DFT results

- ScInSe2Te in R3m: DFT (PBE) (remark: doubtful: the gap is so narrow that the bands may be inverted) harmonic mean of the directional hole effective masses 0.406 mₑ
- Mg4HfSiO8 in C2/m, uniaxially strained by +2% along [010]: DFT (PBE) (remark: doubtful) harmonic mean of the directional hole effective masses 4.955 mₑ
- ordered Ge2.5Si0.5N4 in I-4, +2% biaxial strain parallel to (001): DFT (r2SCAN) (remark: doubtful) harmonic mean of the directional hole effective masses 1.504 mₑ
- magnesium zinc sulfide MgZn5S6 in Cm, under 4 GPa pressure: DFT (PBE) harmonic mean of the directional hole effective masses 0.507 mₑ